DFT results

trigonal potassium cerium cadmium chloride (KCeCdCl6) (P-31c) by r2SCAN+U → mean Bader charge (K) 0.89 e, mean Bader charge (Ce) 2.11 e, mean Bader charge (Cd) 1.24 e, mean Bader charge (Cl) -0.71 e
monoclinic Nb4V2C3P3 (C2/c) by r2SCAN → mean Bader charge (Nb) 1.58 e, mean Bader charge (V) 1.37 e, mean Bader charge (C) -1.82 e, mean Bader charge (P) -1.20 e
monoclinic gold gallium telluride (AuGaTe) (P21/c) by r2SCAN+rVV10 → mean Bader charge (Au) -0.49 e, mean Bader charge (Ga) 0.74 e, mean Bader charge (Te) -0.25 e
Hf4Zr3Ti (Pmm2) by r2SCAN → mean Bader charge (Hf) 0.21 e, mean Bader charge (Zr) -0.28 e, mean Bader charge (Ti) 0.02 e
tetragonal scandium magnesium niobium carbide (Sc2MgNbC) (P4/mmm) by r2SCAN → mean Bader charge (Sc) 1.39 e, mean Bader charge (Mg) 0.59 e, mean Bader charge (Nb) -1.03 e, mean Bader charge (C) -2.33 e
TlErF4 (Cmcm) by r2SCAN → mean Bader charge (Tl) 0.90 e, mean Bader charge (Er) 2.37 e, mean Bader charge (F) -0.82 e
tetragonal Rb2CuHCl6 (I4/mmm) by r2SCAN+rVV10 → mean Bader charge (Rb) 0.88 e, mean Bader charge (Cu) 1.01 e, mean Bader charge (H) 0.42 e, mean Bader charge (Cl) -0.53 e
C14H11N3O5 (P-1) by r2SCAN+rVV10 → mean Bader charge (C) 0.19 e, mean Bader charge (H) 0.10 e, mean Bader charge (O) -0.65 e, mean Bader charge (N) -0.20 e